Computed values

silica (SiO₂) (P3₁21, trigonal), α-quartz, under hydrostatic tension
functional: DFT (r2SCAN)
remark: the structure may change to another form before the highest stress; past the peak, where the crystal may have given way
length of the most stretched Si–O bond at 19% mean linear strain: 1.913 Å